At the r²SCAN+rVV10 level, the etch step (*Si)Ge(OH)3 + H2O(g) + H2O(g) → *SiH + Ge(OH)4(g) + H2O(g) (H2O breaking the last Ge-Si back bond, with a second H2O as the proton's relay; once the site has reacted with 2 H2O) on (2×1) Si0.5Ge0.5(100) with one hydrogen atom chemisorbed on each atom of the surface dimers (at the Ge that starts bonded to O at 1.78, O at 1.79, O at 1.80 and Si at 2.39 Å, whose 2.39 Å bond breaks, 1.22 nm² cell) (remark: one random arrangement of the alloy) shows a zero-point correction to the activation barrier (from the adsorbed state) of -0.03 eV, a zero-point correction to the transition-state energy (relative to the separated reactants) of 0.19 eV and a zero-point correction to the co-adsorption energy of both molecules before reaction of 0.22 eV. According to r²SCAN+rVV10 on rescaled rev-vdW-DF2 geometries, the TiSi(210) slab with one Mo atom substituted at the Ti site 0.8 Å below its Si/Ti-terminated surface (axes b < c < a) (remark: the same calculation in rev-vdW-DF2 missed its lab check on pure metals) has a substitution energy (Mo taken from solid Mo, Ti returned to solid Ti) of 0.78 eV and a segregation energy (from the like site 5.1 Å deep, negative if this site is favored) of -0.19 eV. At the TASK level, interstitial O near the interface of amorphous HfO2 on amorphous In2O3 (5.0 Å into the amorphous In2O3 from interface 2, bonded to 2 In + 1 O at charge +2, bonded to 3 In at charge -2) (remark: one site in one model; a metastable level in HSE06; the glass itself may hold the carrier; includes a wider rearrangement of the stack; the defect moves or rebonds away from this site; not converged with the cell's size; the same calculation in HSE06 missed its lab check) shows a transition level above valence band of amorphous In2O3 (0/-1) of 1.74 eV. At the PW6B95-D3(BJ)//ωB97X-D3(BJ) level, the homogeneous gas reaction in which RhCl(CO)2 and GeH4 swap ligands to yield RhH(CO)2 and GeH3Cl (remark: not checked against measurements) shows a transition-state enthalpy at 298 K (relative to the separated reactants, singlet path, step 2 of 2) of -31.4 kJ/mol. At the LAK on r²SCAN geometries level, an O atom (bonded to 2 In and 1 Ga; 3.95 Å from the defect) at interstitial H (charge -1; as a hydroxyl; nearest metals Ga at 2.3 Å, In at 2.4 Å, Ga at 2.6 Å, In at 2.6 Å and In at 3.4 Å) in a-InGaO (In:Ga = 3:1) (remark: such values missed their lab check; a learned potential made the glass; it may ionize in a larger cell; metals trap two of the electrons, and in HSE06 such forms are almost never as stable as charge +1) shows a quadrupole coupling C_Q of ¹⁷O of 4.29 MHz. At the ωB97M-V/SMD//B3LYP-D4 level, the cleavage of the Si–O bond in the Sn silicate model cluster SiF3-OSn(OH)3 by aqueous HF (3 further explicit waters, etchant at 1 mol/L, associative path) (remark: this method missed its lab check; includes the metal's uptake of water; the metal may hold too few waters; forms with a further bridge, which can be much lower, were left out) shows a Gibbs energy of the third intermediate relative to the separated reactants (adduct, 25 °C) of -58.2 kJ/mol, a Gibbs energy of the fourth transition state relative to the separated reactants (Si-O breaks and H transfer, 25 °C) of -30.5 kJ/mol and a Gibbs energy of the product complex relative to the separated reactants (25 °C) of -51.7 kJ/mol. At the PBEsol level, substitutional Mn on the Ni site at the Σ7(321)[-111] symmetric tilt grain boundary in CsCl-type NiAl (1.09 solute atoms per nm²) (remark: not checked against measurements) shows a segregation energy from the same sort of site in bulk NiAl (negative if bound) (most stable site) of -0.26 eV. According to r²SCAN, an unsupported Ø 0.44 nm nanowire with [10-10] axial orientation, made of Pd2Al3 (P-3m1) (7 atoms per repeat, as Al4Pd3, 300 K, current along the wire) (remark: not checked against measurements; partly reconstructed from the ideal cut; magnetic here, unlike the bulk, perhaps spuriously; another spin state competes) has a ballistic conductance of 1.49 G₀, a ballistic conductance per cross-sectional area of 0.758 ×10¹⁵ S/m², a ratio to the bulk's ballistic conductance per area of 1.38, a ratio to the bulk's conductivity (at the same constant relaxation time) of 1.36 and a share of the ballistic conductance in the majority spin channel of 66 %. According to r²SCAN+rVV10, the removal of one surface atom as SiS(g) on initially bare CoSi2(111), ending in a Si-Co-Si trilayer, after adsorbing 12.8 S per nm² (1.10 nm² cell) (remark: not checked against measurements; a rebuilt layer, which a real surface needn't reach; an upper bound) has a removal energy (at the easiest site found, with any ligands taken from the surface) of 3.08 eV. According to transition-state theory on r²SCAN+rVV10, a single Rh adatom at a close-packed step of Pt(100) (remark: this method missed its lab check on barriers; functionals disagree on its spin) has a rate per path of descending the step by a hop (25 °C) of 2.3e-09 s⁻¹, a rate per path of descending the step by a hop (100 °C) of 4.2e-05 s⁻¹, a rate per path of descending the step by a hop (250 °C) of 3.0 s⁻¹ and a rate per path of descending the step by a hop (400 °C) of 1500 s⁻¹. At the rev-vdW-DF2 level, the reaction Ru(Me-amd)2(CO)2* → Ru(Me-amd)2(CO)* + CO* on Ru(0001) precovered with 5.7 NH per nm² (1.59 nm² cell, Me-amd: N,N'-dimethylacetamidinate) (remark: this method missed its lab check on clean surfaces' barriers; the clean surface was searched harder than the layer; it binds differently on the clean surface) shows an energy of the transition state less that on the clean surface, both relative to the gas of 1.33 eV. According to r²SCAN, Si substituting for Ir at the IrAl(110)/Ta-terminated WC-type TaN(0001) coincidence interface (substituting on the most open Ir site, one solute atom per 1.14 nm², matched at 9:16 surface cells, rotated by 5.9°, TaN strained by -0.4% and -4.2%) (remark: not checked against measurements; an idealized interface, with no sites tried inside the TaN) has a segregation energy from a substitutional site in bulk IrAl (negative if bound) of -1.29 eV. According to r²SCAN with HSE06 band edges, interstitial Mn (Mn_i) in B4C (Cm) (in the growth that favours it most, with chemical potentials relative to the elements of -0.91 eV for Mn) (remark: a lower state may be missing; not checked against measurements) has a formation energy with Fermi level in mid gap of 4.97 eV. At the PW6B95-D3(BJ)//ωB97X-D3(BJ) level, a ligand-transfer intermediate in the gas-phase reaction IrHF5 + AlH3 → IrH2F4 + AlH2F (quartet, whose only reacting bonds are the old Ir-F and the new Al-F) (remark: not checked against measurements; strong spin-orbit coupling is left out) shows an enthalpy at 298 K relative to the separated reactants of -282.2 kJ/mol. According to PBEsol, Ti interface diffusion at the Ir(111) ∥ α-quartz SiO2(0001) CSL interface (O-terminated) (matched at 13:4 surface cells, rotated by 13.9°, SiO2 strained by -0.4% and -0.4%) (remark: the same calculation in r2SCAN missed its lab check; an idealized interface) has an energy of the substitutional Ti above the most stable state of Ti there of 0.66 eV, an energy of the pair of substitutional Ti and a vacancy on Ir sites above the most stable state of Ti there of 0.85 eV and an energy of the Ti interstitial or interstitialcy above the most stable state of Ti there of 0.00 eV. At the r²SCAN+rVV10 level, a free-standing (101) slab of tetragonal (P42/nmc) Hf0.5Zr0.5O2 with 6 cation layers (indexed on a 3.6 × 3.6 × 5.2 Å cell, Hf and Zr in alternate planes, with 2 H2O taken up on each face, doped with 1 Si for Hf per 45 Å² cell, dopants in the outermost cation layer at the face with the higher vacuum level before doping) (remark: not checked against measurements) shows a mean effective coordination number of Si of 4.0, a mean bond length of Si of 1.667 Å, a mean Bader charge of Si of 3.21 e and a mean change in the bond vectors far from the dopants of 0.02 Å. According to DD-RSH-CAM, interstitial Pd (Pd_i) in cubic La2O3 (remark: a further charge may be stable; a lower state may be missing; this method missed its lab check) has a highest stable charge of 4 e. According to r²SCAN, an excess oxygen atom in a-Ni60Nb40 (mean over cells, without zero-point energy) (remark: not checked against measurements; an unconverged hop may be higher; a most stable site has a host atom moved to another place, and a lower one may have been missed; for H in metallic glasses such barriers are mostly above the measured ones; a learned potential made the glass) has an activation energy of diffusion of 1.69 eV. According to HSE06, Ga on Si's site next to S on O's site in alpha-quartz SiO2 (P3221) (charge +2, spin 1/2, about C1 symmetry, nucleus: O with 1 S at 1.58 Å and 1 Si at 1.74 Å, 1.58 Å from the atom with the most spin) has an isotropic ¹⁷O hyperfine coupling a of -21.3 MHz, an axial ¹⁷O hyperfine coupling b (A∥ = a + 2b) of -31.1 MHz, a quadrupole coupling eQVzz/h of ¹⁷O of -9.86 MHz, a field-gradient asymmetry η of 0.15, a net spin on the atom (in its Voronoi cell) of 0.170 electrons and a net s spin on the atom (in its PAW sphere) of 0.004 electrons. According to RPBE//rev-vdW-DF2, loss of N(CH3)2 from Al(N(CH3)2)2(EtCp)* to give Al(N(CH3)2)(EtCp)* and N(CH3)2* on the Al termination of Ni2Al3(10-11) (remark: this method puts whole depositions too far uphill; an adsorbate's ring lies on the surface, and has nearly left its metal) has a reaction energy (each species adsorbed separately) of -0.55 eV. At the r²SCAN level, the C-Sn pair (C_As–Sn_Ga) in zinc-blende GaAs (charge 0, C3v symmetry, local vibrational mode: the highest of 2, 2-fold degenerate) shows a harmonic wavenumber of 555 cm-1, a harmonic wavenumber (64-site cell, one k-point) of 562 cm-1 and a harmonic wavenumber (¹³C in place of ¹²C at the defect's C) of 535 cm-1. According to r²SCAN+rVV10, hexafluoroacetylacetone (enol) adsorbed on Si(100)-(2×1), with one F on each dimer atom (coverage 0.85 per nm², intact) (remark: at best metastable, as a reacted form is lower in r2SCAN+rVV10) has a net Bader charge on the adsorbate of -0.01 e and a vacuum level shift on adsorption of -0.35 eV. According to PBEsol on r²SCAN geometries, gold impurity atoms dissolved in Pd2Si (P-62m) (rich limits set by the pure elements or spontaneous vacancies, ignoring other compounds) (remark: the same calculation in r2SCAN missed its lab check) has an equilibrium activation energy of diffusion by Pd vacancies, from its most stable site (Pd-rich) of 3.70 eV and an equilibrium activation energy of diffusion by Pd vacancies, from its most stable site (Si-rich) of 1.65 eV. According to r²SCAN+rVV10, a Ge-on-Sb substitution (Ge_Sb) in stibnite Sb2S3 (on the 4c site with 5 S neighbours at a mean 2.70 Å) has a distance from the Ge atom to its nearest neighbour, S (charge +1) of 2.20 Å and a displacement of the Ge atom from the lattice site (charge +1) of 0.97 Å.